Computed values

Q: What does PBEsol give for strontium hafnium titanium oxide (Sr3HfTiO7) [I4mm] (uniaxially strained by -1.2% along [100])?
A: The strain energy per atom is 1.853 meV/atom and the uniaxial stress (tension positive) is -3.479 GPa.

Task: estimate the PBEsol result for As6BGa5 [P3m1] (+3% biaxial (10-10) strain at constant perpendicular cell length) (remark: doubtful).
Answer: strain energy per atom 20.49 meV/atom

Q: What does PBEsol give for scheelite GeO4Zr ((110) biaxial strain, ε = -1.2%)?
A: The strain energy per atom is 3.208 meV/atom and the average of the two in-plane principal stresses (tension taken as positive) is -3.981 GPa.

Q: What does MACE-MPA-0 (machine-learned potential) give for a two-dimensional crystal of gallium selenide (GaSe) (in-plane uniaxial ε = +3%, ⊥ shortest lattice translation)?
A: The strain energy per atom is 5.483 meV/atom and the uniaxial stress as force per unit width (positive for tension) is 1.833 N/m.

Q: What does PBE give for Br3Cl3La2 [Pm] (+1.8% shear deformation between [010] and [001])?
A: The strain energy per atom is 0.645 meV/atom and the stress in shear is 0.384 GPa.

Q: What does EAM (force field) give for intermetallic CoPtNi [P3m1] (uniaxially strained by -0.75% along [11-20])?
A: The strain energy per atom is 0.345 meV/atom and the uniaxial stress (tension positive) is -1.225 GPa.

Q: What does PBEsol give for CsSnI2Br perovskite [P4/mmm] (+0.75% uniaxial strain along [100])?
A: The strain energy per atom is 0.302 meV/atom and the uniaxial stress (tension positive) is 0.328 GPa.

Task: estimate the PET-OMAD-S (machine-learned potential) result for Cu2Mg Laves phase ((111) biaxial strain, ε = -2.25%).
Answer: strain energy per atom 8.578 meV/atom and average of the two in-plane principal stresses (tension taken as positive) -4.651 GPa

Task: estimate the GFN1-xTB (tight binding) result for a two-dimensional crystal of molybdenum selenide (MoSe2) (biaxial strain ε∥ = +1.5%).
Answer: strain energy per atom 4.275 meV/atom and avg. in-plane σ2D (tension > 0) 1.356 N/m

Task: estimate the EAM (force field) result for intermetallic W3Al [Immm] (uniaxially strained by +2.4% along [001]).
Answer: strain energy per atom 8.276 meV/atom and uniaxial stress (tension positive) 6.760 GPa

Q: What does PBE+SOC give for a two-dimensional crystal of platinum selenide (PtSe2) (biaxial strain ε∥ = +3%)?
A: The strain energy per atom is 18.89 meV/atom and the avg. in-plane σ2D (tension > 0) is 2.401 N/m.

Q: What does PBE give for indium scandium oxide (InScO3) [C2/m] ((010) biaxial strain, ε = +2%) (remark: doubtful)?
A: The strain energy per atom is 8.254 meV/atom and the reciprocal of the direction-averaged inverse hole effective mass is 2.829 m0.

Q: What does PET-OMAD-S (machine-learned potential) give for intermetallic Ti2Ru3RhAl2 [P4/mmm] ((001) biaxial strain, ε = +1%)?
A: The strain energy per atom is 3.341 meV/atom and the average of the two in-plane principal stresses (tension taken as positive) is 3.874 GPa.

Q: What does PET-OMat-S (machine-learned potential) give for intermetallic TaNbCo4 [P-6m2] (+2% biaxial (0001) strain at constant perpendicular cell length)?
A: The strain energy per atom is 14.95 meV/atom and the average of the two in-plane principal stresses (tension taken as positive) is 9.065 GPa.

Task: estimate the PBE result for hafnium titanium ruthenium oxide (HfTiRu2O8) [P2/m] (uniaxially strained by +2.4% along [100]).
Answer: strain energy per atom 2.296 meV/atom and uniaxial stress (tension positive) 2.811 GPa

Q: What does SevenNet-0+D3(BJ) (machine-learned potential) give for Be5ZnO6 [Cm] (+2% biaxial strain in the (001) plane)?
A: The strain energy per atom is 7.770 meV/atom and the average of the two in-plane principal stresses (tension taken as positive) is 7.892 GPa.

Task: estimate the PET-OMat-S (machine-learned potential) result for yttrium scandium aluminum nitride (Y2ScAlN4) [R-3m] ((10-10) biaxial strain, ε = +1%).
Answer: strain energy per atom 2.383 meV/atom and average of the two in-plane principal stresses (tension taken as positive) 3.059 GPa

Q: What does PBE give for GeO4Ti [Cmmm] ((100) biaxial strain, ε = +2%)?
A: The strain energy per atom is 12.58 meV/atom and the average of the two in-plane principal stresses (tension taken as positive) is 9.770 GPa.

Task: estimate the MACE-MPA-0+D3(BJ) (machine-learned potential) result for indium aluminum nitride (InAlN2) [Cm] (uniaxially strained by -1.5% along [100]).
Answer: strain energy per atom 1.894 meV/atom and uniaxial stress (tension positive) -3.167 GPa

Task: estimate the revPBE result for wurtzite SZn [P6_3mc] (-3.6% biaxial (11-20) strain at constant perpendicular cell length).
Answer: strain energy per atom 29.91 meV/atom

Task: estimate the PBE result for ceria (CeO2) [Fm-3m] (+3% uniaxial strain along [111]).
Answer: strain energy per atom 4.538 meV/atom and uniaxial stress (tension positive) 3.676 GPa

Task: estimate the PET-MAD-S 1.6 (machine-learned potential) result for mercury sulfide (HgS) [P6_3mc] ((0001) biaxial strain, ε = +0.75%).
Answer: strain energy per atom 0.746 meV/atom and average of the two in-plane principal stresses (tension taken as positive) 0.613 GPa

Task: estimate the PET-MAD-S 1.6 (machine-learned potential) result for potassium silver fluoride (K2AgF4) [I4/mmm] (+1.5% biaxial (110) strain at constant perpendicular cell length).
Answer: strain energy per atom 2.453 meV/atom and average of the two in-plane principal stresses (tension taken as positive) 1.424 GPa

Q: What does SevenNet-0 (machine-learned potential) give for B2 CuPd [Pm-3m] (-1% biaxial strain in the (001) plane)?
A: The strain energy per atom is -0.195 meV/atom and the average of the two in-plane principal stresses (tension taken as positive) is 0.242 GPa.

Task: estimate the PBEsol result for indium nitride (InN) ((0001) biaxial strain, ε = +1.5%).
Answer: strain energy per atom 4.937 meV/atom and average of the two in-plane principal stresses (tension taken as positive) 3.622 GPa

Q: What does MACE-MPA-0 (machine-learned potential) give for GeNi8Si7 [Pm] ((100) biaxial strain, ε = -2%)?
A: The strain energy per atom is 7.949 meV/atom and the average of the two in-plane principal stresses (tension taken as positive) is -5.327 GPa.

Task: estimate the PBEsol result for GeMoSi [I4mm] ((001) biaxial strain, ε = +1.5%).
Answer: strain energy per atom 8.362 meV/atom and average of the two in-plane principal stresses (tension taken as positive) 6.317 GPa

Q: What does PW91 give for wurtzite GeSi ([11-20] axis strained by -4.5%, remaining dimensions unchanged)?
A: The strain energy per atom is 23.96 meV/atom and the uniaxial stress (tension positive) is -8.030 GPa.

Q: What does PET-OMat-S+D3(BJ) (machine-learned potential) give for MoSSe3W [Cm] ((100) biaxial strain, ε = -0.8%)?
A: The strain energy per atom is 1.786 meV/atom and the average of the two in-plane principal stresses (tension taken as positive) is -1.863 GPa.

Task: estimate the CHGNet 0.3.0 (machine-learned potential) result for cubic BaO3Ti ((110) biaxial strain, ε = +1.6%).
Answer: strain energy per atom 6.262 meV/atom and average of the two in-plane principal stresses (tension taken as positive) 4.651 GPa

Q: What does SevenNet-0 (machine-learned potential) give for AlAsIn2Sb2 [Imm2] ((001) biaxial strain, ε = -3%)?
A: The strain energy per atom is 9.478 meV/atom and the average of the two in-plane principal stresses (tension taken as positive) is -1.630 GPa.

Task: estimate the SevenNet-l3i5 (machine-learned potential) result for TaCrN2 [P4/mmm] (+1.5% biaxial strain in the (001) plane).
Answer: strain energy per atom 6.239 meV/atom and average of the two in-plane principal stresses (tension taken as positive) 6.407 GPa